When WMo (Cmmm) is calculated with DFT (PBEsol), the electronic DOS in a window of about ±0.2 eV centered on the Fermi energy is 0.536 states/eV per atom and the avg. Fermi velocity vF is 7.745 10⁵ m/s.
When the ordered CdS0.8Se0.2(11-20) surface (R3m) (8.5 Å film) is calculated with DFT (PBE), the conduction band minimum below the vacuum level is 4.36 eV.
When a two-dimensional crystal of Bi2As4Se2Te7 is calculated with DFT (PBE) (remark: doubtful), the VBM depth below vacuum is 5.19 eV.
We ran PET-OMat-S (machine-learned potential) on MnZnS2 (P4/mmm) and found that its atomic volume is 17.0 Å^3/atom.
We ran WC on hexagonal VSi2 and found that its electronic DOS in a window of about ±0.4 eV centered on the Fermi energy is 0.460 states/eV per atom.
We ran r2SCAN meta-GGA on a neutral Sb monovacancy in SnSb2S2Te2 (R-3m) (28-atom cell) and found that its electronic DOS in a window of about ±0.4 eV centered on the Fermi energy is 0.363 states/eV per atom.
When the ilmenite-type LiAsO3(11-20) surface (9.6 Å film) is calculated with revPBE+D3(BJ), the conduction band minimum below the vacuum level is 4.52 eV.
We ran DFT (PBEsol) on the ordered W0.6Mo0.4(010) surface (Fmmm) (6.7 Å film) and found that its WF is 4.91 eV.
We ran r2SCAN meta-GGA on the (11-20) surface of Al3PAs2 (P3m1) (4.0 Å film) and found that its theoretical Eg^dir is 2.553 eV.
When the (110) surface of MnFe (Pm-3m) (9.7 Å film) is calculated with MEAM (force field), the surface energy γ is 1.86 J/m2.
When the WC-type NbN(11-20) surface (P-6m2) (7.4 Å film) is calculated with r2SCAN meta-GGA, the surface energy γ is 3.18 J/m2.
When a film with its surfaces parallel to the (110) planes of SnSeS (about 8 Å thick ({100} on the underlying cubic axes), with Te for the outermost S) is calculated with DFT (PBE), the conduction band minimum below the vacuum level is 5.06 eV.